Computed values

Calculations on BaPd (#194) with r2SCAN (remark: metallic, and in good metals electrons carry most of the heat) yield a Pugh's ratio B/G of 2.76, a longitudinal acoustic velocity of 3.05 km s⁻¹, a transverse wave speed c$_T$ of 1.51 km s⁻¹, an average acoustic velocity of 1.69 km s⁻¹, a Debye temperature θ$_D$ of 160 K and a minimum lattice thermal conductivity κ$_{min}$ of 0.34 W/m·K.
Calculations on Sc$_4$Pt$_3$Au (#166) with r2SCAN (remark: metallic, and in good metals electrons carry most of the heat) yield a Pugh's ratio B/G of 3.15, a longitudinal acoustic velocity of 4.27 km s⁻¹, a transverse wave speed c$_T$ of 2.02 km s⁻¹, an average acoustic velocity of 2.27 km s⁻¹, a Debye temperature θ$_D$ of 257 K and a minimum lattice thermal conductivity κ$_{min}$ of 0.67 W/m·K.
Calculations on CaCrCuAs$_2$ (#119) with r2SCAN (remark: metallic, and in good metals electrons carry most of the heat) yield a Pugh's ratio B/G of 4.35, a longitudinal acoustic velocity of 3.94 km s⁻¹, a transverse wave speed c$_T$ of 1.65 km s⁻¹, an average acoustic velocity of 1.87 km s⁻¹, a Debye temperature θ$_D$ of 208 K and a minimum lattice thermal conductivity κ$_{min}$ of 0.56 W/m·K.
With r2SCAN, we obtain for ordered Ga$_{0.75}$Al$_{0.25}$P (#121) a Pugh's ratio B/G of 1.58, a longitudinal acoustic velocity of 6.66 km s⁻¹, a transverse wave speed c$_T$ of 3.90 km s⁻¹, an average acoustic velocity of 4.33 km s⁻¹, a Debye temperature θ$_D$ of 472 K and a minimum lattice thermal conductivity κ$_{min}$ of 1.1 W/m·K.
With r2SCAN, we obtain for Mg2Hf2Rh3 (R-3m) (remark: metallic, and in good metals electrons carry most of the heat) a Pugh's ratio B/G of 2.44, a longitudinal acoustic velocity of 4.36 km s⁻¹, a transverse wave speed c$_T$ of 2.24 km s⁻¹, an average acoustic velocity of 2.51 km s⁻¹, a Debye temperature θ$_D$ of 285 K and a minimum lattice thermal conductivity κ$_{min}$ of 0.71 W/m·K.
With r2SCAN, we obtain for ZrAs$_2$ (#129) (remark: metallic, and in good metals electrons carry most of the heat) a Pugh's ratio B/G of 2.25, a longitudinal acoustic velocity of 5.20 km s⁻¹, a transverse wave speed c$_T$ of 2.75 km s⁻¹, an average acoustic velocity of 3.07 km s⁻¹, a Debye temperature θ$_D$ of 341 K and a minimum lattice thermal conductivity κ$_{min}$ of 0.83 W/m·K.
With r2SCAN, we obtain for RhGeTe (#61) a Pugh's ratio B/G of 1.53, a longitudinal acoustic velocity of 5.13 km s⁻¹, a transverse wave speed c$_T$ of 3.03 km s⁻¹, an average acoustic velocity of 3.36 km s⁻¹, a Debye temperature θ$_D$ of 369 K and a minimum lattice thermal conductivity κ$_{min}$ of 0.85 W/m·K.
With r2SCAN, we obtain for Heusler Co$_2$HfAl (remark: metallic, and in good metals electrons carry most of the heat) a Pugh's ratio B/G of 1.51, a longitudinal acoustic velocity of 5.59 km s⁻¹, a transverse wave speed c$_T$ of 3.32 km s⁻¹, an average acoustic velocity of 3.67 km s⁻¹, a Debye temperature θ$_D$ of 457 K and a minimum lattice thermal conductivity κ$_{min}$ of 1.2 W/m·K.
Calculations on Ca$_5$Ag$_2$Sb (#140) with r2SCAN (remark: metallic, and in good metals electrons carry most of the heat) yield a Pugh's ratio B/G of 1.94, a longitudinal acoustic velocity of 3.93 km s⁻¹, a transverse wave speed c$_T$ of 2.18 km s⁻¹, an average acoustic velocity of 2.42 km s⁻¹, a Debye temperature θ$_D$ of 233 K and a minimum lattice thermal conductivity κ$_{min}$ of 0.48 W/m·K.
With r²SCAN+rVV10, we obtain for C$_{12}$H$_6$N$_2$O$_4$Pb (#31) a Pugh's ratio B/G of 2.96, a longitudinal acoustic velocity of 4.14 km s⁻¹, a transverse wave speed c$_T$ of 2.00 km s⁻¹, an average acoustic velocity of 2.24 km s⁻¹, a Debye temperature θ$_D$ of 307 K and a minimum lattice thermal conductivity κ$_{min}$ of 0.96 W/m·K.
Calculations on C$_6$H$_4$N$_2$O$_7$ (#4) with r²SCAN+rVV10 yield a Pugh's ratio B/G of 2.21, a longitudinal acoustic velocity of 4.09 km s⁻¹, a transverse wave speed c$_T$ of 2.17 km s⁻¹, an average acoustic velocity of 2.43 km s⁻¹, a Debye temperature θ$_D$ of 345 K and a minimum lattice thermal conductivity κ$_{min}$ of 1.1 W/m·K.
With r2SCAN, we obtain for Mn$_2$RhIr$_6$ (#12) (remark: metallic, and in good metals electrons carry most of the heat) a Pugh's ratio B/G of 1.67, a longitudinal acoustic velocity of 5.23 km s⁻¹, a transverse wave speed c$_T$ of 3.02 km s⁻¹, an average acoustic velocity of 3.35 km s⁻¹, a Debye temperature θ$_D$ of 414 K and a minimum lattice thermal conductivity κ$_{min}$ of 1.1 W/m·K.
Calculations on GaTiV$_3$Se$_8$ (#160) with r2SCAN yield a Pugh's ratio B/G of 1.61, a longitudinal acoustic velocity of 4.55 km s⁻¹, a transverse wave speed c$_T$ of 2.65 km s⁻¹, an average acoustic velocity of 2.94 km s⁻¹, a Debye temperature θ$_D$ of 315 K and a minimum lattice thermal conductivity κ$_{min}$ of 0.71 W/m·K.
With r2SCAN, we obtain for Na3ScCl6 (P21/c) a Pugh's ratio B/G of 1.97, a longitudinal acoustic velocity of 4.23 km s⁻¹, a transverse wave speed c$_T$ of 2.33 km s⁻¹, an average acoustic velocity of 2.59 km s⁻¹, a Debye temperature θ$_D$ of 270 K and a minimum lattice thermal conductivity κ$_{min}$ of 0.60 W/m·K.
With r²SCAN+U+rVV10, we obtain for C7H13FeNO9 (P-1) a Pugh's ratio B/G of 2.11, a longitudinal acoustic velocity of 4.67 km s⁻¹, a transverse wave speed c$_T$ of 2.52 km s⁻¹, an average acoustic velocity of 2.81 km s⁻¹, a Debye temperature θ$_D$ of 409 K and a minimum lattice thermal conductivity κ$_{min}$ of 1.3 W/m·K.
With r²SCAN+rVV10, we obtain for Na$_2$S·5H$_2$O (#63) a Pugh's ratio B/G of 2.53, a longitudinal acoustic velocity of 5.39 km s⁻¹, a transverse wave speed c$_T$ of 2.74 km s⁻¹, an average acoustic velocity of 3.07 km s⁻¹, a Debye temperature θ$_D$ of 434 K and a minimum lattice thermal conductivity κ$_{min}$ of 1.4 W/m·K.